Calculated properties

O vacancy with added 2 H near the interface of SiO2 on Si(001) (model 3), 5.6 Å from interface 1 on the amorphous SiO₂ side by TASK (remark: one site in one model; a metastable level in HSE06; the passivant doesn't stay bonded at the defect; includes a wider rearrangement of the stack; its rebonding leaves an atom further out short of a bond; the defect moves or rebonds away from this site; the same calculation in HSE06 missed its lab check) → energy of the +4/+3 charge transition level above the valence-band maximum of silicon 0.29 eV
interstitial hydrogen near the interfaces of a HfO₂/SiO₂ bilayer dielectric on Si(001), 2.0 Å from the second SiO₂/HfO₂ interface, numbered 3, into amorphous HfO₂, charge +1 bonded to 1 O, charge -1 bonded to 2 Hf by r2SCAN (remark: one site in one model; its depth differs with its charge; the same calculation in HSE06 missed its lab check) → energy of the +1/-1 charge transition level above the valence-band maximum of silicon 0.08 eV